r²SCAN predicts that Al1 Au2 Ca1 Ga1 [I-4m2, no. 119] (on the lattice of CaZn2GaAl) has a bulk resistivity at room temperature of 16.2 μΩ·cm.